compound & space group & system & method & remark & result \\
\hline
CoCuSn₄ & No. 123 & Fe_Cu, 1 in 4 & DFT-PBEsol & - & density of electronic states g(E) within roughly 0.4 eV on either side of the Fermi level 0.522 states/eV per atom \\
Ti₃S₅Te & No. 156 & - & GFN1-xTB (tight binding) & doubtful: it relaxed to a cell whose proportions differ from the given one's by over 8% & density of electronic states g(E) within roughly 0.4 eV on either side of the Fermi level 1.629 states/eV per atom \\
Hf₃Rh₂PdGaAl₂ & No. 8 & - & DFT (r2SCAN) & - & density of electronic states g(E) within roughly 0.4 eV on either side of the Fermi level 0.431 states/eV per atom \\
Pd₅AuIn₃ & No. 193 & neutral V_Au, 36-atom cell & r2SCAN+SOC & - & density of electronic states g(E) within roughly 0.4 eV on either side of the Fermi level 0.342 states/eV per atom \\
Hf3VC2As2 & P3m1 & neutral Hf vacancy (site 3 of 3), 32-atom cell & DFT (r2SCAN) & - & density of electronic states g(E) within roughly 0.4 eV on either side of the Fermi level 0.444 states/eV per atom \\
PtPdV₆Si₃Ge & No. 6 & - & DFT (r2SCAN) & - & density of electronic states g(E) within roughly 0.4 eV on either side of the Fermi level 0.658 states/eV per atom; mixing energy relative to PtPdV₆Si₄ and PtPdV₆Ge₄ in the Pm structure 4.758 meV atom⁻¹ \\
Ti₃NbN & No. 221 & neutral V_N, 35-atom cell & hybrid DFT (HSE06) & - & density of electronic states g(E) within roughly 0.4 eV on either side of the Fermi level 0.522 states/eV per atom \\
La₅Ag & No. 123 & Zn_Ag, 1 in 4 & DFT (r2SCAN) & - & density of electronic states g(E) within roughly 0.4 eV on either side of the Fermi level 1.378 states/eV per atom \\
Ga₅Al₇ & No. 12 & neutral V_Al (next to 6 Al and 6 Ga), 36-atom cell & DFT (r2SCAN) & - & density of electronic states g(E) within roughly 0.4 eV on either side of the Fermi level 0.357 states/eV per atom \\
Co₂Cu₅Al₅ & No. 156 & - & DFT-PBEsol & - & density of electronic states g(E) within roughly 0.4 eV on either side of the Fermi level 0.532 states/eV per atom; spin polarization near EF -21.69 %; maximum spin magnetic moment on a single atom 1.015 μ_B \\
TaNbCo₃Cu & No. 160 & W_Ta, 1 in 4 & DFT (LDA) & - & density of electronic states g(E) within roughly 0.4 eV on either side of the Fermi level 1.358 states/eV per atom \\
L12 Ni₃Ge & - & - & DFT (LDA) & - & density of electronic states g(E) within roughly 0.4 eV on either side of the Fermi level 0.701 states/eV per atom \\
Fe₃Co₂Pd₄Ni₃ & No. 25 & - & r2SCAN+rVV10 & - & density of electronic states g(E) within roughly 0.4 eV on either side of the Fermi level 0.590 states/eV per atom; spin polarization near EF -53.76 %; maximum spin magnetic moment on a single atom 3.388 μ_B \\
CoCu & P3m1 & Ni substituting for Cu (site 4 of 4), 25% Ni & hybrid DFT (HSE06) & - & density of electronic states g(E) within roughly 0.4 eV on either side of the Fermi level 0.340 states/eV per atom; spin polarization near EF -35.43 %; net spin magnetic moment per cell 8.727 μ_B; maximum spin magnetic moment on a single atom 2.168 μ_B \\
HfTiGe & No. 157 & Zr_Hf, 1 in 9 & DFT-PBEsol & - & density of electronic states g(E) within roughly 0.4 eV on either side of the Fermi level 0.657 states/eV per atom \\
CV₂ & No. 164 & Sn_V, 1 in 18 & DFT (r2SCAN) & - & density of electronic states g(E) within roughly 0.4 eV on either side of the Fermi level 0.521 states/eV per atom \\
1T-NbS₂ & No. 164 & Si_S, 12.5% Si & r2SCAN+rVV10 & - & density of electronic states g(E) within roughly 0.4 eV on either side of the Fermi level 0.475 states/eV per atom \\
V₂AlC MAX phase & No. 194 & Si_C, 1 in 8 & DFT (r2SCAN) & - & density of electronic states g(E) within roughly 0.4 eV on either side of the Fermi level 0.587 states/eV per atom \\
Sn₂Ge₃C & No. 8 & - & r2SCAN+rVV10 & - & density of electronic states g(E) within roughly 0.4 eV on either side of the Fermi level 0.139 states/eV per atom \\
Sr₃Rh₈B₆ & No. 69 & neutral V_Rh (site 1 of 3), 34-atom cell & DFT (r2SCAN) & - & density of electronic states g(E) within roughly 0.4 eV on either side of the Fermi level 0.280 states/eV per atom \\
MgHf4N5 & I4/m & neutral N interstitial, 30-atom cell & hybrid DFT (HSE06) & - & density of electronic states g(E) within roughly 0.4 eV on either side of the Fermi level 0.150 states/eV per atom \\
Fe₃Ni₅ & No. 65 & - & DFT (LDA) & - & density of electronic states g(E) within roughly 0.4 eV on either side of the Fermi level 0.929 states/eV per atom; spin polarization near EF -51.64 %; maximum spin magnetic moment on a single atom 2.732 μ_B \\
V3S2 & - & Ti substituting for V (13-fold site) in a sheet, 6.67% Ti & HSEsol & - & density of electronic states g(E) within roughly 0.4 eV on either side of the Fermi level 0.476 states/eV per atom \\
Pd₂AgSe₄ & No. 141 & Au_Ag, 1 in 4 & HISS & - & density of electronic states g(E) within roughly 0.4 eV on either side of the Fermi level 0.400 states/eV per atom \\
hexagonal Pd2Ge & P-62m & Pb substituting for Pd (11-fold site), 5.56% Pb & hybrid DFT (HSE06) & - & density of electronic states g(E) within roughly 0.4 eV on either side of the Fermi level 0.196 states/eV per atom \\
Fe₂MnSnN & No. 123 & - & DFT (r2SCAN) & doubtful & density of electronic states g(E) within roughly 0.4 eV on either side of the Fermi level 0.647 states/eV per atom; spin polarization near EF -55.59 %; isotropic shear modulus μ (Hill approximation) 40.76 GPa; isotropic Young's modulus in the Voigt–Reuss–Hill (VRH) scheme 109.5 GPa; C11 232.3 GPa; C12 90.94 GPa \\
Ca2Pd3Zn & R-3m & Y substituting for Ca, 1 in 8 & r2SCAN+SOC & - & density of electronic states g(E) within roughly 0.4 eV on either side of the Fermi level 0.360 states/eV per atom \\
Au₂Ag₂SnBi & No. 107 & neutral Au_Bi, 30-atom cell & HSE03 & - & density of electronic states g(E) within roughly 0.4 eV on either side of the Fermi level 0.317 states/eV per atom \\
Pd₃Au₃In₂ & No. 47 & - & vdW-DF3-opt1 & - & density of electronic states g(E) within roughly 0.4 eV on either side of the Fermi level 0.330 states/eV per atom \\
TiTa₂NbC₄ & No. 99 & - & DFT (LDA) & - & density of electronic states g(E) within roughly 0.4 eV on either side of the Fermi level 0.319 states/eV per atom \\
Sr₂In & No. 157 & neutral Inᵢ, 27-atom cell & DFT-PBEsol & - & density of electronic states g(E) within roughly 0.4 eV on either side of the Fermi level 0.849 states/eV per atom \\
Sc₄GeTe₃ & No. 65 & I_Te (site 2 of 2), 1 in 12 & HSEsol & - & density of electronic states g(E) within roughly 0.4 eV on either side of the Fermi level 0.400 states/eV per atom \\